| Compound | System | Theory | Remark | ¹¹⁵In NMR quadrupolar coupling parameter C_Q [MHz] | η (EFG) |
|---|---|---|---|---|---|
| amorphous InGaZnO4 (cooled at 3 K/ps) | In atom (bonded to 5 O; 3.18 Å from the defect) at an O vacancy holding one H (charge -1; as H on metal; the missing O was bonded to 2 In and 1 Ga; nearest metals Ga at 1.7 Å, In at 1.8 Å, In at 2.2 Å, Ga at 3.3 Å and Zn at 3.5 Å) | DFT (r2SCAN) | such values missed their lab check, which had only other elements; a learned potential made the glass; it may ionize in a larger cell; metals trap two of the electrons, and in HSE06 such forms are almost never as stable as charge +1 | -275 | 0.45 |